Computed values

RbHS [P21/m], -1.5% biaxial strain in the (010) plane / GGA-PBEsol (remark: without LO-TO splitting) / top zone-centre optical mode 2564 cm-1
Cu₂CdSnSe₃Te [Cm], -0.5% (010) biaxial strain / HSE / calculated VBM–CBM gap 0.70 eV
MgCd3Te4 [I-42m] / GW (G0W0 from PBEsol) / calculated VBM–CBM gap 1.89 eV
Pd₉Mg₂Zn [P3̄m1] / GGA-PBEsol / mean atomic volume 14.7 Å^3/atom
HfZrO4 [Cmmm], at 12 GPa / HSE / calculated VBM–CBM gap 5.39 eV
Sc₃CoPt₂ [P4/mmm] / r²SCAN (remark: without LO-TO splitting) / top zone-centre optical mode 284 cm-1
Sr₂EuCaMg₂ [I4/mmm] / GGA-PBEsol (remark: not the ground state) / magnetic moment per atom 1.23 μB/atom
RbAgZnS₂ [C2/c] / GGA-PBEsol / polycrystalline transverse sound velocity 1.664 km s⁻¹ / θ_D^el 196.0 K